First-principles data

orthorhombic Ba2PdCuAl4 (Amm2, orthorhombic) by r²SCAN → principal component of the electric field gradient at the palladium site 6.95 ×10²¹ V/m², EFG asymmetry parameter η at the Pd site 0.22, absolute value of the nuclear quadrupole coupling constant of palladium 111 MHz, position of the highest-frequency peak in the palladium NQR spectrum 32.9 MHz, principal component of the electric field gradient at the copper site 2.08 ×10²¹ V/m², EFG asymmetry parameter η at the Cu site 0.86